Simulation summary

Task: estimate the HSE06 on r2SCAN geometries result for an O atom (bonded to 2 In, 1 Ga and 1 Zn; 3.33 Å from the defect) at an O vacancy (charge 0; the missing O was bonded to 2 Ga and 1 Zn; nearest metals Ga at 1.5 Å, Ga at 1.7 Å, Zn at 2.1 Å, Ga at 3.2 Å and In at 3.5 Å) in a-InGaZnO (In:Ga:Zn = 10:1:1) (remark: such values missed their lab check; a learned potential made the glass; it may ionize in a larger cell).
Answer: C_Q (e²qQ/h) of ¹⁷O 4.16 MHz

Task: estimate the r2SCAN result for an O atom (neighbours Ga at 1.95 Å (which has 3 O), In at 2.14 Å (5 O), In at 2.15 Å (6 O), In at 2.36 Å (6 O); 3.03 Å from the defect) at an O vacancy holding one H (charge +1; as H on metal; the missing O was bonded to 1 In, 1 Ga and 2 Zn; nearest metals Ga at 1.9 Å, Zn at 2.3 Å, In at 2.5 Å, Zn at 2.6 Å and Ga at 3.2 Å) in a-InGaZnO (In:Ga:Zn = 3:2:1) (remark: such values missed their lab check; a learned potential made the glass; includes a lasting rearrangement of the glass; the sign means little, as η is near 1).
Answer: C_Q (e²qQ/h) of ¹⁷O 2.33 MHz and quadrupolar asymmetry parameter η_Q 0.99

Q: What does HSE06 on r2SCAN geometries give for an O atom (bonded to 2 In and 1 Ga; 2.58 Å from the defect) at interstitial H (charge +1; as a hydroxyl; nearest metals Ga at 2.4 Å, Ga at 2.5 Å, In at 2.6 Å, Ga at 2.7 Å and In at 3.0 Å) in a-InGaZnO (In:Ga:Zn = 1:2:1) (remark: such values missed their lab check; a learned potential made the glass)?
A: The C_Q (e²qQ/h) of ¹⁷O is 4.08 MHz.

Task: estimate the LAK on r2SCAN geometries result for an O atom (bonded to 4 In; to 4 In and 1 Ga without the defect; 3.59 Å from the defect) at interstitial H (charge +1; as a hydroxyl; nearest metals In at 2.5 Å, In at 2.5 Å, In at 2.6 Å, In at 2.9 Å and Ga at 3.0 Å) in non-crystalline In-Ga oxide of metal composition In:Ga = 2:1 (remark: such values missed their lab check; a learned potential made the glass; the sign means little, as η is near 1).
Answer: C_Q (e²qQ/h) of ¹⁷O 1.56 MHz

Q: What does HSE06 on r2SCAN geometries give for an O atom (bonded to 3 In; 3.08 Å from the defect) at an O vacancy holding two H (charge 0; as two H on metals; the missing O was bonded to 2 In and 1 Ga; nearest metals Ga at 1.7 Å, In at 2.2 Å, In at 2.2 Å, In at 3.6 Å and Ga at 3.7 Å) in amorphous In-Ga oxide (In:Ga = 1:1) (remark: such values missed their lab check; a learned potential made the glass)?
A: The C_Q (e²qQ/h) of ¹⁷O is 6.13 MHz.

Task: estimate the r2SCAN with semicore states result for an O atom (bonded to 2 Ga and 1 Zn at 1.79 to 1.95 Å) in amorphous In-Ga-Zn oxide (In:Ga:Zn = 2:3:1) (defect-free, quenched sample 8) (remark: such values missed their lab check; a learned potential made the glass).
Answer: C_Q (e²qQ/h) of ¹⁷O 4.93 MHz

Q: What does LAK on r2SCAN geometries give for an O atom (bonded to 2 In and 1 Ga; 3.45 Å from the defect) at an O vacancy with one H 2.3 Å away (charge -1; as H on metal; the missing O was bonded to 1 In and 3 Ga; the metals nearest to the vacant site are Ga at 1.6 Å, Ga at 1.7 Å, Ga at 2.3 Å, In at 2.7 Å and Ga at 3.3 Å) in non-crystalline In-Ga oxide of metal composition In:Ga = 1:2 (remark: such values missed their lab check; a learned potential made the glass; metals trap two of the electrons, and in HSE06 such forms are almost never as stable as charge +1; the sign means little, as η is near 1)?
A: The C_Q (e²qQ/h) of ¹⁷O is -4.00 MHz.

Q: What does LAK on r2SCAN geometries give for an O atom (bonded to 3 In and 1 Zn at 2.04 to 2.20 Å) in amorphous In-Zn oxide (In:Zn = 5:1) (defect-free, quenched sample 5) (remark: such values missed their lab check; a learned potential made the glass)?
A: The C_Q (e²qQ/h) of ¹⁷O is 1.67 MHz.

Task: estimate the r2SCAN result for an O atom (bonded to 2 Ga and 1 Zn; 2.90 Å from the defect) at an O vacancy with one H 2.1 Å away (charge -1; as H on metal; the missing O was bonded to 1 Ga and 3 Zn; the metals nearest to the vacant site are Ga at 1.7 Å, Zn at 1.8 Å, Zn at 2.0 Å, Zn at 2.6 Å and Zn at 2.7 Å) in a-InGaZnO₄ (cooling rate 270 K/ps) (remark: such values missed their lab check; a learned potential made the glass; it may ionize in a larger cell; metals trap two of the electrons, and in HSE06 such forms are almost never as stable as charge +1; includes a lasting rearrangement of the glass).
Answer: C_Q (e²qQ/h) of ¹⁷O 4.89 MHz and quadrupolar asymmetry parameter η_Q 0.77

Q: What does LAK on r2SCAN geometries give for an O atom (bonded to 3 Ga and 1 Zn; 2.41 Å from the defect) at an O vacancy holding two H (charge 0; as two H on metals; the missing O was bonded to 3 Ga; nearest metals Ga at 1.9 Å, Ga at 2.1 Å, Ga at 2.6 Å, Ga at 3.0 Å and Ga at 3.4 Å) in non-crystalline Ga-Zn oxide of metal composition Ga:Zn = 5:1 (remark: such values missed their lab check; a learned potential made the glass)?
A: The C_Q (e²qQ/h) of ¹⁷O is 4.28 MHz.

Task: estimate the LAK on r2SCAN geometries result for an O atom (bonded to 3 Ga; 2.74 Å from the defect) at an O vacancy (charge +2; the missing O was bonded to 3 Ga; nearest metals Ga at 2.2 Å, Ga at 2.6 Å, Ga at 2.9 Å, Ga at 3.1 Å and Ga at 3.1 Å) in non-crystalline In-Ga oxide of metal composition In:Ga = 1:5 (remark: such values missed their lab check; a learned potential made the glass).
Answer: C_Q (e²qQ/h) of ¹⁷O 6.69 MHz

Task: estimate the r2SCAN result for an O atom (bonded to 1 In, 1 Ga and 1 Zn; 2.80 Å from the defect) at an O vacancy with one H 4.2 Å away (charge -1; as H on metal; the missing O was bonded to 1 In and 3 Zn; the metals nearest to the vacant site are Ga at 1.5 Å, In at 1.8 Å, Zn at 2.5 Å, Zn at 2.6 Å and Zn at 3.3 Å) in amorphous In-Ga-Zn oxide (In:Ga:Zn = 1:1:4) (remark: such values missed their lab check; a learned potential made the glass; metals trap two of the electrons, and in HSE06 such forms are almost never as stable as charge +1).
Answer: C_Q (e²qQ/h) of ¹⁷O 5.17 MHz and quadrupolar asymmetry parameter η_Q 0.46

Task: estimate the HSE06 on r2SCAN geometries result for an O atom (bonded to 4 In; 3.46 Å from the defect) at interstitial H (charge +1; as a hydroxyl; nearest metals In at 2.6 Å, In at 2.6 Å, In at 2.7 Å, Zn at 2.8 Å and Zn at 2.9 Å) in non-crystalline In-Zn oxide of metal composition In:Zn = 2:1 (remark: such values missed their lab check; a learned potential made the glass).
Answer: C_Q (e²qQ/h) of ¹⁷O 3.71 MHz

Q: What does r2SCAN give for an O atom (bonded to 3 Ga; 2.73 Å from the defect) at an O vacancy (charge +2; the missing O was bonded to 1 In and 3 Ga; nearest metals Ga at 2.1 Å, Ga at 2.2 Å, Ga at 2.3 Å, In at 2.5 Å and Ga at 3.1 Å) in amorphous In-Ga-Zn oxide (In:Ga:Zn = 1:4:1) (remark: such values missed their lab check; a learned potential made the glass; includes a lasting rearrangement of the glass)?
A: The C_Q (e²qQ/h) of ¹⁷O is 6.73 MHz and the quadrupolar asymmetry parameter η_Q is 0.14.

Task: estimate the LAK on r2SCAN geometries result for an O atom (bonded to 3 Zn; 3.50 Å from the defect) at an O vacancy with one H 3.7 Å away (charge -1; as H on metal; the missing O was bonded to 4 Zn; the metals nearest to the vacant site are Zn at 1.3 Å, Zn at 1.7 Å, Zn at 1.7 Å, Zn at 2.8 Å and In at 3.3 Å) in non-crystalline In-Zn oxide of metal composition In:Zn = 1:3 (remark: such values missed their lab check; a learned potential made the glass; it may ionize in a larger cell; metals trap two of the electrons, and in HSE06 such forms are almost never as stable as charge +1; includes a lasting rearrangement of the glass).
Answer: C_Q (e²qQ/h) of ¹⁷O 4.05 MHz

Q: What does LAK on r2SCAN geometries give for an O atom (bonded to 1 In and 3 Zn; 2.72 Å from the defect) at interstitial H (charge -1; as H on metal; nearest metals Zn at 1.6 Å, In at 1.9 Å, Zn at 2.2 Å, Zn at 3.1 Å and In at 3.2 Å) in amorphous In-Zn oxide (In:Zn = 1:5) (remark: such values missed their lab check; a learned potential made the glass; usually not the lowest form at this charge; includes a lasting rearrangement of the glass)?
A: The C_Q (e²qQ/h) of ¹⁷O is 1.56 MHz.

Task: estimate the r2SCAN with semicore states result for an O atom (bonded to 1 In and 2 Ga at 1.85 to 2.19 Å) in non-crystalline In-Ga oxide of metal composition In:Ga = 3:1 (melt-quench model no. 6, without defects) (remark: such values missed their lab check; a learned potential made the glass).
Answer: C_Q (e²qQ/h) of ¹⁷O 6.44 MHz

Q: What does r2SCAN give for an O atom (bonded to 1 In and 3 Zn; 2.55 Å from the defect) at interstitial H (charge -1; as H on metal; nearest metals Zn at 1.6 Å, In at 1.8 Å, Zn at 2.3 Å, Zn at 3.3 Å and In at 3.4 Å) in non-crystalline In-Zn oxide of metal composition In:Zn = 1:2 (remark: such values missed their lab check; a learned potential made the glass; usually not the lowest form at this charge)?
A: The C_Q (e²qQ/h) of ¹⁷O is -1.63 MHz and the quadrupolar asymmetry parameter η_Q is 0.57.

Q: What does LAK on r2SCAN geometries give for an O atom (bonded to 1 In and 2 Ga; 3.05 Å from the defect) at interstitial H (charge -1; as a hydroxyl; nearest metals Ga at 2.4 Å, Ga at 2.7 Å, Ga at 2.7 Å, In at 2.7 Å and In at 2.8 Å) in a-InGaZnO (In:Ga:Zn = 1:3:2) (remark: such values missed their lab check; a learned potential made the glass; metals trap two of the electrons, and in HSE06 such forms are almost never as stable as charge +1)?
A: The C_Q (e²qQ/h) of ¹⁷O is 4.33 MHz.

Q: What does HSE06 on r2SCAN geometries give for an O atom (bonded to 1 In, 2 Ga and 1 Zn; 3.30 Å from the defect) at an O vacancy with one H 3.7 Å away (charge +1; as H on metal; the missing O was bonded to 3 In and 2 Zn; the metals nearest to the vacant site are Zn at 2.2 Å, In at 2.2 Å, In at 2.3 Å, In at 2.5 Å and Zn at 2.5 Å) in a-InGaZnO (In:Ga:Zn = 2:1:3) (remark: such values missed their lab check; a learned potential made the glass; the sign means little, as η is near 1)?
A: The C_Q (e²qQ/h) of ¹⁷O is 3.42 MHz.

Q: What does LAK on r2SCAN geometries give for an O atom (bonded to 3 Ga and 1 Zn; 2.60 Å from the defect) at an O vacancy (charge 0; the missing O was bonded to 2 Ga and 1 Zn; nearest metals Ga at 1.5 Å, Ga at 1.5 Å, Zn at 2.3 Å, Ga at 2.9 Å and Ga at 3.3 Å) in non-crystalline Ga-Zn oxide of metal composition Ga:Zn = 2:1 (remark: such values missed their lab check; a learned potential made the glass)?
A: The C_Q (e²qQ/h) of ¹⁷O is 4.11 MHz.

Q: What does HSE06 on r2SCAN geometries give for an O atom (bonded to 4 Zn; 2.97 Å from the defect) at interstitial H (charge -1; as H on metal; nearest metals Zn at 1.6 Å, Zn at 1.7 Å, Ga at 2.7 Å, Zn at 3.0 Å and Ga at 3.5 Å) in non-crystalline Ga-Zn oxide of metal composition Ga:Zn = 1:2 (remark: such values missed their lab check; a learned potential made the glass; usually not the lowest form at this charge; includes a lasting rearrangement of the glass)?
A: The C_Q (e²qQ/h) of ¹⁷O is -1.93 MHz.

Q: What does r2SCAN give for an O atom (bonded to 4 Zn; 3.74 Å from the defect) at an O vacancy (charge +2; the missing O was bonded to 1 Ga and 2 Zn; nearest metals Ga at 2.4 Å, Zn at 2.7 Å, Zn at 2.7 Å, Zn at 2.7 Å and Zn at 2.8 Å) in non-crystalline Ga-Zn oxide of metal composition Ga:Zn = 1:5 (remark: such values missed their lab check; a learned potential made the glass)?
A: The C_Q (e²qQ/h) of ¹⁷O is 1.42 MHz and the quadrupolar asymmetry parameter η_Q is 0.70.

Q: What does r2SCAN give for an O atom (bonded to 3 In and 1 Ga; 3.45 Å from the defect) at an O vacancy with one H 2.6 Å away (charge -1; as H on metal; the missing O was bonded to 2 In and 2 Zn; the metals nearest to the vacant site are Zn at 1.6 Å, In at 1.9 Å, In at 2.1 Å, Zn at 2.5 Å and Zn at 3.5 Å) in a-InGaZnO (In:Ga:Zn = 2:1:1) (remark: such values missed their lab check; a learned potential made the glass; metals trap two of the electrons, and in HSE06 such forms are almost never as stable as charge +1)?
A: The C_Q (e²qQ/h) of ¹⁷O is -3.79 MHz and the quadrupolar asymmetry parameter η_Q is 0.19.